## NbW2MoSe8 (space group Imm2), +0.75% biaxial strain in the (010) plane
PBE+D3(BJ) results
remark: doubtful
D(E) averaged from about 0.4 eV below to about 0.4 eV above E_F: 0.277 states/eV per atom

## Sc3AlB2N6 (space group Amm2), on the lattice of Ga3AlB2N6
vdW-DF results
remark: doubtful
D(E) averaged from about 0.4 eV below to about 0.4 eV above E_F: 0.122 states/eV per atom

## WMo7Ir5Pt3 (space group Pm), +1% uniaxial strain parallel to [001]
DFT-PBEsol results
D(E) averaged from about 0.4 eV below to about 0.4 eV above E_F: 0.592 states/eV per atom
energy relative to the unstrained structure: 2.023 meV per atom
axial stress under uniaxial loading (tensile positive): 4.590 GPa

## Zr2TaCo2Si3 (space group Cmc2_1), under biaxial strain of +1.6% in the (001) plane, other dimensions fixed
DFT-PBE results
D(E) averaged from about 0.4 eV below to about 0.4 eV above E_F: 0.659 states/eV per atom

## Mn9InGa2 (space group P-62m), (0001) biaxial strain, ε = +2%
DFT-PBEsol results
remark: doubtful
D(E) averaged from about 0.4 eV below to about 0.4 eV above E_F: 1.229 states/eV per atom
spin polarization P close to the Fermi level: -11.72 %
largest local magnetic moment (spin contribution): 1.018 Bohr magnetons
energy relative to the unstrained structure: 10.46 meV per atom
average of the two in-plane principal stresses (tension taken as positive): 6.853 GPa

## tritungsten carbide (space group Pnma), under biaxial strain of -2.4% in the (010) plane, other dimensions fixed
DFT-PBEsol results
D(E) averaged from about 0.4 eV below to about 0.4 eV above E_F: 0.418 states/eV per atom
energy relative to the unstrained structure: 41.76 meV per atom
average of the two in-plane principal stresses (tension taken as positive): -22.66 GPa

## Zr3Ti4N7 (space group C2/m), -1.6% uniaxial strain parallel to [001]
DFT-PBE results
D(E) averaged from about 0.4 eV below to about 0.4 eV above E_F: 0.393 states/eV per atom

## VSiC2 (space group P3m1), non-spin-polarized
DFT (r2SCAN) results
D(E) averaged from about 0.4 eV below to about 0.4 eV above E_F: 0.521 states/eV per atom
energy relative to the solution obtained from ferromagnetic initial spins: 58.06 meV per V atom

## tetragonal La2CoO4 (space group I4/mmm), spins alternating (101) planes
DFT-PBE results
remark: doubtful: the average over energy may be far from the value at the Fermi level itself, and can even change the other way
D(E) averaged from about 0.4 eV below to about 0.4 eV above E_F: 0.350 states/eV per atom

## CuNi4AlSe8 (space group F-43m)
DFT-PBE results
D(E) averaged from about 0.4 eV below to about 0.4 eV above E_F: 0.633 states/eV per atom

## PdCo7Si4 (space group Pmm2)
DFT-PBEsol results
D(E) averaged from about 0.4 eV below to about 0.4 eV above E_F: 0.966 states/eV per atom
spin polarization P close to the Fermi level: -10.85 %
largest local magnetic moment (spin contribution): 0.437 Bohr magnetons

## TaW2Mo2C5 (space group P3m1), +3% shear strain between [0001] and [1-100]
DFT (r2SCAN) results
D(E) averaged from about 0.4 eV below to about 0.4 eV above E_F: 0.278 states/eV per atom
energy relative to the unstrained structure: 7.148 meV per atom
tangential stress: 7.159 GPa

## Pb8C7Ge (space group P3m1), external pressure of 2 GPa
DFT-PBE results
D(E) averaged from about 0.4 eV below to about 0.4 eV above E_F: 0.185 states/eV per atom

## ordered PtS0.75Se1.25 (space group P3m1), [0001], [1-100] shear strain component = +4.5%
optB88-vdW results
D(E) averaged from about 0.4 eV below to about 0.4 eV above E_F: 0.181 states/eV per atom
energy relative to the unstrained structure: 2.728 meV per atom
tangential stress: 0.852 GPa

## NbMoS3Se (space group P3m1), external pressure of 3 GPa
DFT (LDA) results
D(E) averaged from about 0.4 eV below to about 0.4 eV above E_F: 0.362 states/eV per atom

## IrNi3Si4 (space group Pmc2_1)
DFT-PBE results
D(E) averaged from about 0.4 eV below to about 0.4 eV above E_F: 0.299 states/eV per atom